## Se-doped InAs (F-43m, 6.25% of As sites substituted, 1.1×10²¹ cm⁻³), regular array of uncharged dopant atoms, r2SCAN+rVV10-optimized cell of the undoped host, spin-orbit effects omitted
LAK on r²SCAN geometries results
remark: the same calculation in HSE06 missed its lab check; the sampled k-points may miss some valleys
Fermi level position above the VBM: 1.872 eV
increase in the optical absorption threshold energy: 1.390 eV
electron optical effective mass: 0.271 m_0
unscreened free-carrier plasma energy: 2.38 eV

## heavily silicon-doped In2O3 (Ia-3) with 6.25% indium-site substitution (1.9×10²¹ cm⁻³), neutral dopants periodically arranged on sites of symmetry -3 with 6-fold oxygen coordination, undoped lattice constants from r2SCAN, SOC omitted
HSE06 on r²SCAN geometries results
remark: this method missed its lab check; another form is close in energy, and other methods may prefer it
Fermi level position above the VBM: 4.041 eV
increase in the optical absorption threshold energy: 1.480 eV
electron optical effective mass: 0.441 m_0
unscreened free-carrier plasma energy: 2.44 eV

## Si3Ge (space group P-4m2) in which Sb replaces 6.25% of the Ge atoms (7.5×10²⁰ cm⁻³), neutral dopants arranged periodically in an ordered alloy, fixed undoped r2SCAN cell, without spin-orbit interaction
TASK on r²SCAN geometries results
remark: the same calculation in HSE06 missed its lab check; the sampled k-points may miss some valleys
Fermi level position above the VBM: 1.187 eV
electron optical effective mass: 0.432 m_0
unscreened free-carrier plasma energy: 1.55 eV

## InGaZnO4 (R3m) with Ge on 6.25% of the Ga sites (7.7×10²⁰ cm⁻³), crystal with Ga and Zn in separate layers, periodic array of neutral dopants, at the undoped r2SCAN lattice, no spin-orbit coupling
r2SCAN meta-GGA results
remark: the same calculation in HSE06 missed its lab check
Fermi level position above the VBM: 2.696 eV
increase in the optical absorption threshold energy: 0.955 eV
electron optical effective mass: 0.387 m_0
unscreened free-carrier plasma energy: 1.65 eV

## bulk ZnO (P63mc) in which zirconium occupies 2.78% of the zinc positions (impurity density 1.2×10²¹ cm⁻³), neutral dopants arranged periodically, fixed undoped r2SCAN cell, without spin-orbit interaction
r2SCAN meta-GGA results
remark: the same calculation in HSE06 missed its lab check
Fermi level position above the VBM: 2.828 eV
increase in the optical absorption threshold energy: 1.809 eV
electron optical effective mass: 0.575 m_0
unscreened free-carrier plasma energy: 2.38 eV

## InGaZnO4 (R3m) with Hf on 6.25% of the In sites (7.7×10²⁰ cm⁻³), crystal with Ga and Zn in separate layers, periodic array of neutral dopants, at the undoped r2SCAN lattice, site symmetry 3m, no spin-orbit coupling
r2SCAN meta-GGA results
remark: the same calculation in HSE06 missed its lab check; another form is close in energy, and other methods may prefer it
Fermi level position above the VBM: 2.744 eV
increase in the optical absorption threshold energy: 1.004 eV
electron optical effective mass: 0.397 m_0
unscreened free-carrier plasma energy: 1.63 eV

## ZnO (P63mc) with Hf on 1.39% of the Zn sites (5.9×10²⁰ cm⁻³), periodic array of neutral dopants, at the undoped r2SCAN lattice, no spin-orbit coupling
r2SCAN meta-GGA results
remark: the same calculation in HSE06 missed its lab check
Fermi level position above the VBM: 2.414 eV
increase in the optical absorption threshold energy: 1.319 eV
electron optical effective mass: 0.472 m_0
unscreened free-carrier plasma energy: 1.85 eV

## Se-doped GaAs (F-43m, 6.25% of As sites substituted, 1.4×10²¹ cm⁻³), neutral dopants arranged periodically, fixed undoped r2SCAN cell, without spin-orbit interaction
r2SCAN meta-GGA results
remark: the same calculation in HSE06 missed its lab check; the Fermi level is uncertain; the sampled k-points may miss some valleys
Fermi level position above the VBM: 1.809 eV
increase in the optical absorption threshold energy: 0.968 eV

## Ge-doped β-Ga2O3 (C2/m, 8.33% of Ga sites substituted, 3.2×10²¹ cm⁻³), ordered neutral dopants, site CN = 4 (O neighbors), undoped-host lattice (r2SCAN), site sym. m, w/o SOC
HSE06 on r²SCAN geometries results
remark: this method missed its lab check; another form is close in energy, and other methods may prefer it; the Fermi level is uncertain
Fermi level position above the VBM: 5.583 eV
increase in the optical absorption threshold energy: 1.457 eV

## ZnO (P63mc) with In on 2.78% of the Zn sites (1.2×10²¹ cm⁻³), periodic array of neutral dopants, at the undoped r2SCAN lattice, no spin-orbit coupling
TASK on r²SCAN geometries results
remark: the same calculation in HSE06 missed its lab check
Fermi level position above the VBM: 2.983 eV
increase in the optical absorption threshold energy: 1.056 eV
electron optical effective mass: 0.469 m_0
unscreened free-carrier plasma energy: 1.86 eV

## InAs (F-43m) with Te on 3.12% of the As sites (5.6×10²⁰ cm⁻³), periodic array of neutral dopants, at the undoped r2SCAN+rVV10 lattice, no spin-orbit coupling
r2SCAN meta-GGA results
remark: the same calculation in HSE06 missed its lab check; the sampled k-points may miss some valleys
Fermi level position above the VBM: 1.455 eV
increase in the optical absorption threshold energy: 1.439 eV
electron optical effective mass: 0.238 m_0
unscreened free-carrier plasma energy: 1.79 eV

## Fd-3m Si_(1−x)Sb_x with x = 1.85% (9.2×10²⁰ substitutional Sb atoms per cm³), neutral dopants arranged periodically, fixed undoped r2SCAN cell, without spin-orbit interaction
r2SCAN meta-GGA results
remark: the same calculation in HSE06 missed its lab check
Fermi level position above the VBM: 1.020 eV
electron optical effective mass: 0.364 m_0
unscreened free-carrier plasma energy: 1.87 eV

## β-Ga2O3 (C2/m) containing Hf_Ga defects at 6.3×10²⁰ cm⁻³ (1.67% of all Ga sites), neutral dopant in a periodic supercell, site coordinated by 6 O, undoped r2SCAN lattice parameters, without SOC
r2SCAN meta-GGA results
remark: the same calculation in HSE06 missed its lab check
Fermi level position above the VBM: 3.834 eV
increase in the optical absorption threshold energy: 0.877 eV
electron optical effective mass: 0.394 m_0
unscreened free-carrier plasma energy: 1.49 eV

## crystalline InGaZnO4 (R3m) at a substitutional F doping level of 3.1×10²¹/cm³ (O-site fraction 6.25%), crystal with Ga and Zn in separate layers, periodic array of neutral dopants, site beside 1 Ga and 3 Zn, at the undoped r2SCAN lattice, site symmetry 3m, no spin-orbit coupling
r2SCAN meta-GGA results
remark: the same calculation in HSE06 missed its lab check; another form is close in energy, and other methods may prefer it
Fermi level position above the VBM: 3.806 eV
increase in the optical absorption threshold energy: 2.062 eV
electron optical effective mass: 0.657 m_0
unscreened free-carrier plasma energy: 2.54 eV

## InGaZnO4 (R3m) with Nb on 6.25% of the Zn sites (7.7×10²⁰ cm⁻³), crystal with Ga and Zn in separate layers, periodic array of neutral dopants, at the undoped r2SCAN lattice, no spin-orbit coupling
r2SCAN meta-GGA results
remark: the same calculation in HSE06 missed its lab check; the band is ill-defined, so it's taken as rigid; dopant states pin the Fermi level, so the carrier count is an estimate
Fermi level position above the VBM: 3.049 eV
increase in the optical absorption threshold energy: 1.308 eV

## GaAs (F-43m) at a substitutional Si doping level of 6.9×10²⁰ cm⁻³ (Ga-site dopant fraction x = 3.12%), neutral dopants arranged periodically, fixed undoped r2SCAN cell, without spin-orbit interaction
LAK on r²SCAN geometries results
remark: the same calculation in HSE06 missed its lab check; the sampled k-points may miss some valleys
Fermi level position above the VBM: 1.915 eV
increase in the optical absorption threshold energy: 0.553 eV
electron optical effective mass: 0.214 m_0
unscreened free-carrier plasma energy: 2.10 eV

## 3C-SiC (F-43m) with N on 0.926% of the C sites (4.5×10²⁰ cm⁻³), periodic array of neutral dopants, at the undoped r2SCAN lattice, no spin-orbit coupling
LAK on r²SCAN geometries results
remark: the same calculation in HSE06 missed its lab check
Fermi level position above the VBM: 2.400 eV
electron optical effective mass: 0.338 m_0
unscreened free-carrier plasma energy: 1.35 eV

## Sn-doped InAs (F-43m, 6.25% of In sites substituted, 1.1×10²¹ cm⁻³), regular array of uncharged dopant atoms, r2SCAN+rVV10-optimized cell of the undoped host, spin-orbit effects omitted
LAK on r²SCAN geometries results
remark: the same calculation in HSE06 missed its lab check; the sampled k-points may miss some valleys
Fermi level position above the VBM: 1.715 eV
increase in the optical absorption threshold energy: 1.233 eV

## β-Ga2O3 (C2/m) containing Sn_Ga defects at 6.3×10²⁰ cm⁻³ (1.67% of all Ga sites), ordered neutral dopants, site CN = 6 (O neighbors), undoped-host lattice (r2SCAN), site sym. m, w/o SOC
r2SCAN meta-GGA results
remark: the same calculation in HSE06 missed its lab check
Fermi level position above the VBM: 3.750 eV
increase in the optical absorption threshold energy: 0.793 eV
electron optical effective mass: 0.392 m_0
unscreened free-carrier plasma energy: 1.49 eV

## P-doped SiGe (F-43m, 6.25% of Si sites substituted, 1.5×10²¹ cm⁻³), neutral dopants arranged periodically in an ordered alloy, fixed undoped r2SCAN cell, without spin-orbit interaction
HSE06 on r²SCAN geometries results
remark: this method missed its lab check; the sampled k-points may miss some valleys
Fermi level position above the VBM: 1.418 eV
electron optical effective mass: 0.386 m_0
unscreened free-carrier plasma energy: 2.29 eV

## InGaZnO4 (R3m) with F on 1.56% of the O sites (7.7×10²⁰ cm⁻³), crystal with Ga and Zn in separate layers, periodic array of neutral dopants, site beside 1 Ga and 3 Zn, at the undoped r2SCAN lattice, site symmetry 3m, no spin-orbit coupling
r2SCAN meta-GGA results
remark: the same calculation in HSE06 missed its lab check; another form is close in energy, and other methods may prefer it
Fermi level position above the VBM: 2.746 eV
increase in the optical absorption threshold energy: 1.005 eV
electron optical effective mass: 0.391 m_0
unscreened free-carrier plasma energy: 1.64 eV

## β-Ga2O3 (C2/m) with Nb on 2.5% of the Ga sites (9.5×10²⁰ cm⁻³), periodic array of neutral dopants, site beside 6 O, at the undoped r2SCAN lattice, site symmetry m, no spin-orbit coupling
r2SCAN meta-GGA results
remark: the same calculation in HSE06 missed its lab check; the band is ill-defined, so it's taken as rigid; dopant states pin the Fermi level, so the carrier count is an estimate
Fermi level position above the VBM: 3.813 eV
increase in the optical absorption threshold energy: 0.855 eV

## Sn-doped β-Ga2O3 (C2/m, 4.17% of Ga sites substituted, 1.6×10²¹ cm⁻³), ordered neutral dopants, site CN = 6 (O neighbors), undoped-host lattice (r2SCAN), site sym. m, w/o SOC
LAK on r²SCAN geometries results
remark: the same calculation in HSE06 missed its lab check; the Fermi level is uncertain
Fermi level position above the VBM: 4.500 eV
increase in the optical absorption threshold energy: 1.268 eV

## SiGe (F-43m) at a substitutional Bi doping level of 7.3×10²⁰ cm⁻³ (Ge-site dopant fraction x = 3.12%), neutral dopants arranged periodically in an ordered alloy, fixed undoped r2SCAN cell, without spin-orbit interaction
TASK on r²SCAN geometries results
remark: the same calculation in HSE06 missed its lab check
Fermi level position above the VBM: 1.225 eV